Computed values

[PBEsol ΔSCF on r²SCAN+rVV10 geometries] O(2×1)/Mo(110) with threefold-hollow adsorption at θ_O = 0.5, surface Mo atom (bonded to O and 10 Mo, and to 2 O of the adsorbate; 1.1 Å below the adsorbate-free surface's top heavy atom; Mo-O 2.10 Å, Mo-Mo 2.64 to 3.19 Å, Mo-adsorbate O 2.13 to 2.34 Å) beside intact adsorbed hexafluoroacetylacetone (enol), coverage 0.89 per nm² (remark: its lab check passed, but had no case like this; at best metastable, as a reacted form is lower): core-level Mo 3d5/2 binding energy (from the Fermi level, calibrated to one measured line) = 228.39 eV, core-level Mo 3d5/2 binding-energy shift (relative to the substrate's own line) = 0.50 eV